crystal, system, functional, remark, "shortest H–Ti distance between the molecule and the surface (H in the molecule, Ti in the surface) [Å]", precursor Ru height relative to the top of the undisturbed layer (highest heavy atom) [Å], net Bader charge on the adsorbed molecule [e]
bare TiN(100) slab, "bis(ethylcyclopentadienyl)ruthenium adsorbed on a full inhibitor layer of pyrrole (bound by pyrrole → C4H4N* + ½ H2; 3.9 per nm²), less one molecule per cell,, surface cell area 1.78 nm²", r2SCAN+rVV10, "the adsorbed precursor has a lower state, perhaps behind a barrier; the inhibitors move aside, over an unknown barrier", 2.58, 0.7, 0.00
a-TiO2 with a surface OH coverage of 4.1 per nm², "bis(ethylcyclopentadienyl)ruthenium adsorbed on a full inhibitor layer of aniline (bound by aniline + OH* → C6H6N* + H2O; 2.7 per nm²), surface cell area 1.46 nm²", r2SCAN+rVV10, one patch of a glass that a learned potential made, 3.11, -0.5, -0.01